DFT results

Formula & Symmetry & Case & Method & Theoretical band gap [eV] \\
\hline
(Ni$_x$Mg$_{1-x}$)$_2$V$_2$O$_7$ (x = 0.125) & P2$_1$/c & random alloy & HSE06 hybrid DFT & 4.34 \\